## N vacancy with added O near the interface of SiO2 on Si3N4, 1.1 Å deep in a-SiO₂, measured from interface 1
HSE06 hybrid DFT results
remark: one site in one model; shallow levels aren't counted
stable charge with the Fermi level at the VBM of amorphous Si3N4: 1 e
stable charge with the Fermi level at the CBM of amorphous Si3N4: -1 e